DFT results

With DFT (PBE), we obtain for Ga2InP3 (R3, #146) (under 3 GPa pressure) a hole eff. mass (directional harmonic avg.) of 0.232 m0.
Calculations on Pt2Ni2SiGe3 (Pm) with MACE-MPA-0 (machine-learned potential) (remark: without LO-TO splitting) yield a top zone-centre optical mode of 363 1/cm.